First-principles data

Q: What does DFT (PBEsol) give for a (110) film of SrZrPt2 (about 10 Å thick (on the ordered crystal's own axes), with Ca for the outermost Sr)?
A: The average distance from each atom to its closest neighbor is 2.788 Å, the thickness d from the bottommost to the topmost atom is 7.504 Å and the nearest-neighbour distance from a substitution site to the rest of the slab is 3.295 Å.

Task: estimate the r2SCAN meta-GGA result for the (100) surface of SrS3 [Aea2] (6.7 Å film).
Answer: CBM depth below vacuum 3.43 eV

Task: estimate the DFT-LDA result for the (100) surface of Cd3Zn2S2Te3 [Imm2] (8.6 Å film).
Answer: valence band maximum below the vacuum level 5.28 eV

Q: What does r2SCAN meta-GGA give for a sheet of TaWS3Se [#6] (3-layer-thick film) (remark: doubtful)?
A: The workfunction is 5.69 eV.

Q: What does HSE06 hybrid DFT give for the CsZnInP2(110) surface [#12] (11.9 Å thin film)?
A: The valence band maximum below the vacuum level is 3.51 eV.

Task: estimate the r2SCAN+rVV10 result for the (100) surface of Ti2CuH2 [I4/mmm] (4.7 Å film).
Answer: workfunction 3.71 eV

Q: What does MS2 give for a neutral tellurium-site vacancy (V(Te)) in Pb4S3Te [#38] (cell size N_atoms = 32)?
A: The calculated energy gap between occupied and unoccupied states is 0.051 eV.

Q: What does DFT (PBEsol) give for the Ta3V(110) surface [#225] (9.1 Å thin film)?
A: The workfunction is 4.86 eV.